First-principles data

1. Ag4Al3(11-20) surface in R3m, no. 160, 4.4 Å thin film: r2SCAN meta-GGA (remark: doubtful) average DOS within approximately ±0.2 eV of the Fermi level 0.432 states/eV per atom
2. orthorhombic EuI2(010) surface in Pbca, no. 61, 14.8 Å thin film: r2SCAN meta-GGA valence band maximum below the vacuum level 4.58 eV
3. tetragonal antiperovskite ClHLi2O: DFT-LDA static k value 8.5
4. ordered K2AgAuSe0.5S1.5 in Imm2, no. 44: HSE06 hybrid DFT electron effective mass m* 0.21 m_e